{"compound": "monoclinic NiH4I2O10·6H2O", "space_group": "P21/c", "method": "r²SCAN+rVV10", "average Bader charge of Ni [e]": 1.39, "average Bader charge of H [e]": 0.64, "average Bader charge of I [e]": 3.61, "average Bader charge of O [e]": -1.18}
{"compound": "tetragonal CeMo2Si2C", "space_group": "P4/mmm", "method": "DFT-r2SCAN", "average Bader charge of Ce [e]": 1.55, "average Bader charge of Mo [e]": 0.61, "average Bader charge of Si [e]": -0.65, "average Bader charge of C [e]": -1.48}